First-principles data

According to r2SCAN+U linear response, Fe2O3 in Pmma (transition: Néel) (remark: probably too high) has a width of the magnon spectrum calculated by linear response of 174 meV and a spin-wave velocity (linear response) of 27.6 km/s.
According to r2SCAN linear response, MgCuO₂ in P4/mmm (remark: above the gap, and may be far too high) has a width of the magnon spectrum calculated by linear response of 636 meV.